{"compound": "Cd3BeS4", "space_group": "I-42m", "method": "r2SCAN", "density [g/cm3]": 4.47, "formation energy ΔEcp relative to the most competing phases [meV atom⁻¹]": 31, "cohesive energy of the solid [eV per atom]": 3.23}
{"compound": "Nd3Au3Bi4", "space_group": "I-43d", "method": "r2SCAN+rVV10", "density [g/cm3]": 11.57, "formation energy ΔEcp relative to the most competing phases [meV atom⁻¹]": -68}
{"compound": "PdSb₇Te₁₆F₄₈", "space_group": "P1", "method": "r2SCAN+rVV10", "density [g/cm3]": 5.06, "formation energy ΔEcp relative to the most competing phases [meV atom⁻¹]": 137, "cohesive energy of the solid [eV per atom]": 3.40}
{"compound": "Cs₂Hg₃Se₄", "space_group": "Ibam", "experimental value": "density 6.83 g/cm³ (orthorhombic, X-ray density)", "method": "r2SCAN+rVV10", "density [g/cm3]": 6.79, "formation energy ΔEcp relative to the most competing phases [meV atom⁻¹]": -35, "cohesive energy of the solid [eV per atom]": 2.36}
{"compound": "K2NiF4-type Ba₂ZrO₄", "method": "r2SCAN", "density [g/cm3]": 6.02, "formation energy ΔEcp relative to the most competing phases [meV atom⁻¹]": -9, "cohesive energy of the solid [eV per atom]": 6.38}
{"compound": "NiRhAl₂", "space_group": "P4/mmm", "method": "r2SCAN", "density [g/cm3]": 7.15, "formation energy ΔEcp relative to the most competing phases [meV atom⁻¹]": 24, "cohesive energy of the solid [eV per atom]": 5.22, "DOS at the Fermi level [per eV per atom]": 0.39}
{"compound": "CaPtCu", "space_group": "Imma", "method": "PBEsol", "density [g/cm3]": 9.67, "formation energy ΔEcp relative to the most competing phases [meV atom⁻¹]": -33, "DOS at the Fermi level [per eV per atom]": 0.27}
{"compound": "Y4BBr5", "space_group": "C2/m", "method": "r2SCAN", "density [g/cm3]": 4.63, "formation energy ΔEcp relative to the most competing phases [meV atom⁻¹]": 1, "cohesive energy of the solid [eV per atom]": 4.58, "DOS at the Fermi level [per eV per atom]": 0.39}
{"compound": "FeSn₄", "space_group": "P4/mmm", "method": "r2SCAN", "density [g/cm3]": 7.29, "formation energy ΔEcp relative to the most competing phases [meV atom⁻¹]": 136, "cohesive energy of the solid [eV per atom]": 3.41, "DOS at the Fermi level [per eV per atom]": 0.35}
{"compound": "Ho₂Sn₂O₇ pyrochlore", "method": "r2SCAN", "density [g/cm3]": 8.13, "formation energy ΔEcp relative to the most competing phases [meV atom⁻¹]": -59}
{"compound": "D022 NbAl₃", "space_group": "I4/mmm", "experimental value": "NbAl3 (DO22, I4/mmm): density 4.5 g/cm³ (approximate)", "method": "r2SCAN", "density [g/cm3]": 4.59, "formation energy ΔEcp relative to the most competing phases [meV atom⁻¹]": -79, "cohesive energy of the solid [eV per atom]": 4.79, "DOS at the Fermi level [per eV per atom]": 0.13}
{"compound": "Bi₈In₄CrNb₃O₂₈", "space_group": "P1", "method": "r2SCAN", "density [g/cm3]": 7.66, "formation energy ΔEcp relative to the most competing phases [meV atom⁻¹]": 35, "cohesive energy of the solid [eV per atom]": 4.83}
{"compound": "Na2LiNi3O6", "space_group": "P-1", "method": "r2SCAN+U", "density [g/cm3]": 4.78, "formation energy ΔEcp relative to the most competing phases [meV atom⁻¹]": 20}
{"compound": "Sr₇Ag₃", "space_group": "P6₃mc", "method": "r2SCAN", "density [g/cm3]": 3.82, "cohesive energy of the solid [eV per atom]": 2.29}
{"compound": "Hf₂₃VN₁₂", "space_group": "Pmm2", "system": "nonmagnetic calculation", "method": "r2SCAN", "density [g/cm3]": 13.15, "cohesive energy of the solid [eV per atom]": 7.11, "DOS at the Fermi level [per eV per atom]": 0.431}
{"compound": "Zr₂Co₃Ge₄", "space_group": "Cmce", "method": "r2SCAN", "density [g/cm3]": 8.28, "formation energy ΔEcp relative to the most competing phases [meV atom⁻¹]": 20, "cohesive energy of the solid [eV per atom]": 5.04, "DOS at the Fermi level [per eV per atom]": 0.54}
{"compound": "Tl2HgSnTe4", "space_group": "I-42m", "method": "r2SCAN+rVV10", "density [g/cm3]": 7.86, "formation energy ΔEcp relative to the most competing phases [meV atom⁻¹]": -16, "cohesive energy of the solid [eV per atom]": 2.63}
{"compound": "M-type LuTaO₄", "experimental value": "LuTaO4 (phase not stated): density 9.75 g/cm³", "method": "r2SCAN", "density [g/cm3]": 9.82, "formation energy ΔEcp relative to the most competing phases [meV atom⁻¹]": -60, "cohesive energy of the solid [eV per atom]": 7.46}
{"compound": "Y5In2O", "space_group": "Pnma", "method": "r2SCAN+rVV10", "density [g/cm3]": 5.70, "formation energy ΔEcp relative to the most competing phases [meV atom⁻¹]": 88, "cohesive energy of the solid [eV per atom]": 4.84, "DOS at the Fermi level [per eV per atom]": 0.52}
{"compound": "FeCoP", "space_group": "Pnma", "method": "r2SCAN", "density [g/cm3]": 7.50, "formation energy ΔEcp relative to the most competing phases [meV atom⁻¹]": -30, "cohesive energy of the solid [eV per atom]": 4.69, "DOS at the Fermi level [per eV per atom]": 0.25}
{"compound": "Y₃Au₄Al₇", "space_group": "C2/m", "method": "r2SCAN", "density [g/cm3]": 7.75, "formation energy ΔEcp relative to the most competing phases [meV atom⁻¹]": -16, "cohesive energy of the solid [eV per atom]": 4.41, "DOS at the Fermi level [per eV per atom]": 0.28}
{"compound": "CaGeO₃", "space_group": "P2₁/c", "experimental value": "CaGeO3 (perovskite, Pnma): density 5.17 g/cm³", "method": "r2SCAN", "density [g/cm3]": 3.96, "formation energy ΔEcp relative to the most competing phases [meV atom⁻¹]": 40, "cohesive energy of the solid [eV per atom]": 5.39}
{"compound": "CaTm₂S₄", "space_group": "Pnma", "experimental value": "density 5.25 g/cm³ (orthorhombic)", "method": "r2SCAN", "density [g/cm3]": 5.25, "formation energy ΔEcp relative to the most competing phases [meV atom⁻¹]": -12}
{"compound": "InSbS₃", "space_group": "Cmc2₁", "method": "rev-vdW-DF2", "density [g/cm3]": 4.61, "formation energy ΔEcp relative to the most competing phases [meV atom⁻¹]": 49}